DFT results

At the r2SCAN level, BaIr2BP [P4/nmm] shows a magnetization M of 0.00 μB/atom. According to r2SCAN, orthorhombic RhO(OH) [Pmn2₁] has a magnetization M of 0.00 μB/atom. According to r2SCAN+rVV10, monoclinic NbO₂(ClO₂) [Cc] has a magnetization M of 0.00 μB/atom. According to r2SCAN, orthorhombic VZnB [Cmcm] (remark: the magnetic order is undecided) has a magnetization M of 0.15 μB/atom.